Calculated properties

We ran r²SCAN+D3(BJ) on C28H26Sn2 (space group P-1) (remark: doubtful) and found that its hole effective mass m$_h$* harmonically averaged over directions is 3.196 m0.